r2SCAN run on Na₂MoCl₄F₂ (#12) finished: mean distance from F to its nearest neighbour = 1.970 Å, mean distance from Cl to its nearest neighbour = 2.386 Å
HSE06 run on Cs₂AgAuCl₅F (#42) (remark: doubtful: two programs disagree under PBEsol) finished: mean distance from F to its nearest neighbour = 1.979 Å, mean distance from Cl to its nearest neighbour = 2.324 Å
r2SCAN run on Na₂MoCl₂F₄ (#12) finished: mean distance from F to its nearest neighbour = 1.944 Å, mean distance from Cl to its nearest neighbour = 2.399 Å
r2SCAN run on AgTeF₆ (#225) (remark: doubtful) finished: mean distance from F to its nearest neighbour = 1.988 Å